Computed values

## amorphous Si3N4 with 4.3 NH2 and 4.3 NH per nm², reaction C2H3O2* + H2O → AcOH + OH* at a full inhibitor layer of acetic acid (bound by AcOH + NH2* → C2H3O2* + NH3; 4.3 per nm²), 1.16 nm² cell
r²SCAN+rVV10 results
remark: its edge-sharing tetrahedra may be unusually reactive; one patch of a glass that a learned potential made; the slab has a lower form
length of the new O-Si bond in the product: 1.63 Å

## a-SiO2 with a surface OH coverage of 4.1 per nm², reaction C11H19O2* + H2O → Hthd + OH* at a full inhibitor layer of 2,2,6,6-tetramethyl-3,5-heptanedione (enol) (bound by Hthd + OH* → C11H19O2* + H2O; 1.4 per nm²), supercell area of 1.45 nm²
r²SCAN+rVV10 results
remark: one patch of a glass that a learned potential made; the reference surface relaxed to a lower form; the slab has a lower form
length of the new O-Si bond in the product: 1.62 Å